Computed values

Formula	Theory	Binding energy of the complex [kJ/mol]	Insertion barrier [kJ/mol]	Reaction energy [kJ/mol]
the insertion of Al(NH2) into H3Si-NH2	OrbMol (a learned potential, on PBE0 structures)	22.77	59.67	-129.49
the insertion of AlCl into H3Sn-NH2	CCSD(T) (Psi4, jul-cc-pV(D+d)Z)	62.50	-10.74	-179.44